Computed values

[HSE06] AlN, calcium atom occupying an aluminum lattice site, 0 charge state, S = 1/2, symmetry close to Cs: net unpaired spin on all aluminum atoms combined = -0.01 electrons, net unpaired spin on all calcium atoms combined = 0.05 electrons, net unpaired spin on all nitrogen atoms combined = 0.96 electrons
[PBEsol on HSE06 geometries] α-Al2O3 (space group R-3c), gallium atom occupying an aluminum lattice site adjacent to a silicon atom occupying an aluminum lattice site, charge state 0, total spin 1/2, approximate point group C3 (remark: this charge is never the stable one): net unpaired spin on all aluminum atoms combined = 0.06 electrons, net unpaired spin on all gallium atoms combined = 0.39 electrons, net unpaired spin on all oxygen atoms combined = 0.55 electrons, net unpaired spin on all silicon atoms combined = 0.00 electrons